DFT results

Compound  Space group  Theory  Remark  Energy of mixing from Ca2SnTe3 and Ca2GeTe3 in the Immm structure [meV/atom]
ordered Ca2Sn0.5Ge0.5Te3  C2/m, #12  PBEsol  doubtful: the cell and its end members may not have kept one structure  0.351